## InP (indium phosphide) in P6₃mc, #186, hexagonal wurtzite, tensile loading parallel to [0001], cell otherwise free to deform
r2SCAN meta-GGA results
smallest indium–phosphorus separation at maximum stress between atoms that were neighbours at zero strain: 2.58 Å
maximum In–P bond length at peak stress (bonds as defined in the unstrained crystal): 2.94 Å